Computed values

Calculations on the reaction 1/2 [NiCl2]2(g) + 1/3 B2H6(g) → Ni(s) + 2/3 BCl3(g) + H2(g) with RPBE//rev-vdW-DF2 (remark: this method missed its lab check, putting depositions too far uphill) yield a reaction energy (electronic) of -1.41 eV, a free energy change of the reaction at 200 °C, 1 bar of each gas of -1.79 eV, a free energy change of the reaction at 300 °C, 1 bar of each gas of -1.85 eV and a free energy change of the reaction at 400 °C, 1 bar of each gas of -1.90 eV.